Crystal & System & Functional & Remark & Core-level Ru 3d5/2 binding energy (from the Fermi level, calibrated to one measured line) [eV] & Core-level Ru 3d5/2 binding-energy shift (relative to the substrate's own line) [eV] \\
\hline
Ru(0001), with a quarter layer of O in hcp hollows (2×2) & Ru atom (in C10H9Ru; bonded to 10 C) of the adsorbed product of the step RuCp2 → C10H9Ru* + H* (RuCp2 dissociates at a C-H bond of a ring), coverage 0.99 per nm² & RPBE ΔSCF on r2SCAN+rVV10 geometries & its lab check passed, but had no case like this; the product may have lower forms; less sure for a transition metal in a compound & 280.07 & 0.08 \\